Calculated properties

Crystal; Space group; Case; Theory; Remark; Hole mass (harmonic mean over directions) [m_e]
WMoO6; Pm; -; vdW-DF; doubtful; 1.820
CuTeBr; Fddd; sheet, 1 layer; PBE+D3(BJ); -; 3.894